Formula; Space group; Functional; Result
LaScMgIn intermetallic; F-43m; DFT (r2SCAN); "lanthanum 5d density of states at the Fermi energy per eV per lanthanum atom 0.98; lanthanum 4f density of states at the Fermi energy per eV per lanthanum atom 0.11; scandium 3d density of states at the Fermi energy per eV per scandium atom 1.47; indium 5s density of states at the Fermi energy per eV per indium atom 0.019; indium 5p density of states at the Fermi energy per eV per indium atom 0.098"
Ru5Y2SiB2; P4/mbm; DFT (r2SCAN); "Im ε_inter at ħω = 0.5 eV 82; Im ε_inter at ħω = 0.75 eV 44; Im ε_inter at ħω = 1 eV 25; Im ε_inter at ħω = 1.25 eV 19; Im ε_inter at ħω = 1.5 eV 16; Im ε_inter at ħω = 2 eV 13"